DFT results

According to HSE, Ca2ZnNi2 (C2/m) has a volume of 19.4 Å³ per atom.